Computed values

According to HSE06 (partly with r²SCAN force constants) + T-matrix and Boltzmann transport, an interstitial nickel atom in B4 zinc oxide (defect conc. 1E20/cm3, q = +2, 2 unpaired e⁻, excl. free-carrier scattering) (remark: the same calculation in r2SCAN missed its lab check on dopants that give free carriers; the defect's scattering is probably a little low; leaves out scattering by the defect's spin or reorientation; the longest shear waves are probably too slow) has a mean phonon-defect scattering rate (0.5 THz) of 0.037 ns⁻¹ and a mean phonon-defect scattering rate (1 THz) of 0.65 ns⁻¹.
According to r²SCAN on r²SCAN+rVV10 geometries, a C atom (in C6H17HfN2O; bonded to 3 H and N; one of 2 alike) of the adsorbed product of the step O-Hf(NEtMe)3* + H2O → O-Hf(NEtMe)2(OH)* + HNEtMe (earlier: Hf(NEtMe)4 binds at O-H and loses NEtMe as HNEtMe) on hydroxylated hexagonal La₂O₃(0001) surface at a coverage of 10.0 OH nm⁻² (θ = 0.83 nm⁻²) (remark: one of several forms of this termination; the surface is metastable, as it has a lower form; the product may have lower forms) has a Bader charge of C (ground state) of 0.41 e and a range of the initial-state C 1s shifts over the like atoms (highest less lowest) of 0.10 eV.